Calculated properties

tetragonal Mg2AgInSe4 (magnesium silver indium selenide) (I-42m, No. 121)
functional: r2SCAN
static k value: 8.2